First-principles data

HISS predicts that interstitial hydrogen near the interface between GeO2 and Ge(001) (5.0 Å inside a-GeO2 from interface 1, O coordination number 1 (q = +1) and 1 (q = -1)) (remark: one site in one model; shallow levels aren't counted; includes a wider rearrangement of the stack; the H stays a proton, with its electrons on the stack's own atoms; its depth differs with its charge) has a stable charge state at the Ge VBM of 1 e and a q at EF = E_CBM of Ge of -1 e.